First-principles data

formula  space group  method  remark  formation energy per atom [eV atom⁻¹]
wolframite-type ScNbO<sub>4</sub>  -  PBE  doubtful: it includes the strain energy of another functional's geometry  -3.10
Cl1 Cs3 O1  P6<sub>3</sub>/mmc  SevenNet-l3i5 (machine-learned potential)  -  -1.37